K2NaBi [F-43m] | PET-OMat-S (machine-learned potential) | mean atomic volume: 36.6 Å³ per atom
La2CuSi [#25], in the unit cell of La2CuAl | hybrid DFT (HSE06) | theoretical band-gap energy: 0.00 eV